Computed values

## CaMgGe$_2$Al in I$\bar{4}$m2
r²SCAN+D3(BJ) results
density of states within about 0.2 eV of the Fermi energy: 0.309 states/eV per atom

## NbIr in P4/mmm
PBEsol+SOC results
density of states within about 0.2 eV of the Fermi energy: 0.838 states/eV per atom
average v$_F$: 5.863 10⁵ m/s

## AlWO$_4$ in Cmmm
hybrid DFT (HSE06) results
density of states within about 0.2 eV of the Fermi energy: 0.056 states/eV per atom

## Mg2RhAl3 in R-3m
vdW-DF3-opt2 results
density of states within about 0.2 eV of the Fermi energy: 0.331 states/eV per atom

## Al$_3$PdIr$_2$ in P4/mmm
DFT (r2SCAN) results
density of states within about 0.2 eV of the Fermi energy: 0.171 states/eV per atom
direction-averaged Drude plasma frequency: 5.268 eV
Drude ħω_p (ab-plane component): 4.756 eV
bare c-axis plasma frequency ω$_p$,c: 6.165 eV
(ρλ)_avg over directions: 17.60 10⁻¹⁶ Ω m²
resistivity–mean free path product in the basal plane: 20.43 10⁻¹⁶ Ω m²

## Y$_2$SbSe in P4/mmm
DFT-LDA results
density of states within about 0.2 eV of the Fermi energy: 0.350 states/eV per atom
average v$_F$: 7.193 10⁵ m/s
polycrystalline shear modulus in the Voigt-Reuss-Hill approximation: 45.32 GPa
Young's modulus (Voigt–Reuss–Hill average): 114.1 GPa
elastic constant C$_{11}$: 134.1 GPa
elastic constant C$_{12}$: 80.40 GPa

## TaTi$_3$Si$_2$ in Cmmm
DFT-LDA results
density of states within about 0.2 eV of the Fermi energy: 0.814 states/eV per atom

## Al$_2$CuZr in P4/mmm
DFT (PBEsol) results
density of states within about 0.2 eV of the Fermi energy: 0.394 states/eV per atom
average v$_F$: 5.447 10⁵ m/s
polycrystalline shear modulus in the Voigt-Reuss-Hill approximation: 77.19 GPa
Young's modulus (Voigt–Reuss–Hill average): 190.6 GPa
elastic constant C$_{11}$: 201.7 GPa
elastic constant C$_{12}$: 79.98 GPa

## NiRhCaSi$_2$ in I$\bar{4}$m2, +1.2% [110] uniaxial strain
hybrid DFT (HSE06) results
density of states within about 0.2 eV of the Fermi energy: 0.446 states/eV per atom
E(ε) − E(0): 0.881 meV per atom
uniaxial stress σ (positive in tension): 1.313 GPa

## Ga$_4$Sb$_3$P in P$\bar{4}$3m, -4.5% uniaxial deformation along [111], cell otherwise fixed
DFT (PBEsol) results
density of states within about 0.2 eV of the Fermi energy: 0.033 states/eV per atom
E(ε) − E(0): 19.78 meV per atom
uniaxial stress σ (positive in tension): -5.505 GPa

## TaVN2 in Pmm2
LDA+SOC results
density of states within about 0.2 eV of the Fermi energy: 0.109 states/eV per atom

## V$_2$ZnTe$_4$ in C2/m
r²SCAN+rVV10 results
density of states within about 0.2 eV of the Fermi energy: 0.243 states/eV per atom
spin polarization ratio near the Fermi energy: 82.46 %
maximum site-projected spin moment: 2.204 μB

## Al$_2$LuSi$_2$ in P$\bar{3}$m1, biaxially strained by +1.6% in the (0001) plane
r²SCAN+SOC results
density of states within about 0.2 eV of the Fermi energy: 0.267 states/eV per atom
E(ε) − E(0): 4.984 meV per atom
mean biaxial stress (tension positive): 2.517 GPa

## BiHf$_3$ in Pm$\bar{3}$n, cell parameters taken from Nb$_3$Bi
WC results
density of states within about 0.2 eV of the Fermi energy: 1.081 states/eV per atom

## Nb$_2$CuSb$_3$ in P$\bar{4}$m2, +1.5% uniaxial deformation along [001], cell otherwise fixed
rev-vdW-DF2 results
density of states within about 0.2 eV of the Fermi energy: 0.624 states/eV per atom
E(ε) − E(0): 3.070 meV per atom
uniaxial stress σ (positive in tension): 3.243 GPa

## Pt2Si in P-62m
DFT (PBEsol) results
density of states within about 0.2 eV of the Fermi energy: 0.191 states/eV per atom